HSE06+D3(BJ)//r²SCAN+rVV10 gives a 2-atom Sb cluster on monolayer MoSe2 (unreacted with the surface) (remark: the same calculation in r2SCAN+rVV10 missed its lab check) an energy of the heaped or upright form less the flat-lying form of 0.18 eV.

r²SCAN+rVV10 predicts that Mn_4/θ-TaN(0001)-Ta (clean surface, Ta-terminated) (no reaction with the surface) (remark: this method missed its lab check; the slab's magnetism may be an artefact) has an energy of the heaped or upright form less the flat-lying form of 1.66 eV.

rev-vdW-DF2 predicts that a 5-atom Mg cluster on bare InP(110) (unreacted with the surface) (remark: the same calculation in r2SCAN+rVV10 missed its lab check; a larger cell may hold a lower, longer shape; the flat form isn't level) has an energy of the heaped or upright form less the flat-lying form of 0.70 eV.

r²SCAN+rVV10 gives the Al cluster of 2 atoms on β-Si₃N₄(10-10) carrying 4.5 NH₂/nm² and 4.5 NH/nm² (no reaction with the surface) (remark: this method missed its lab check; may include a change of the surface itself; an atom lies within the surface) an energy of the heaped or upright form less the flat-lying form of 0.31 eV.

DFT (PBEsol) predicts that a 6-atom Sb cluster on TiN(111) capped by 1 ML O occupying the N sites of the following layer (no reaction with the surface) (remark: the same calculation in r2SCAN+rVV10 missed its lab check; an idealized termination; the flat form isn't level) has an energy of the heaped or upright form less the flat-lying form of -1.84 eV.

DFT (PBEsol) predicts that the Al_3 cluster on a 1T-SnS₂ monolayer (no reaction with the surface) (remark: the same calculation in r2SCAN+rVV10 missed its lab check; rests on an intact structure that is metastable against reacting with the surface; the flat form isn't level) has an energy of the heaped or upright form less the flat-lying form of -0.28 eV.

r²SCAN+rVV10 gives Fe_2 on the (101) face of α-cristobalite SiO₂, single silanol number 4.9 OH/nm² (no reaction with the surface) (remark: this method missed its lab check; may include a change of the surface itself; rests on an intact structure that is metastable against reacting with the surface) an energy of the heaped or upright form less the flat-lying form of -0.23 eV.

r²SCAN+rVV10 gives a 3-atom W cluster on hydroxylated monoclinic HfO₂(-111), with 2.3 terminal OH and 2.3 bridging OH per nm² (no reaction with the surface) (remark: this method missed its lab check; rests on an intact structure that is metastable against reacting with the surface) an energy of the heaped or upright form less the flat-lying form of 0.76 eV.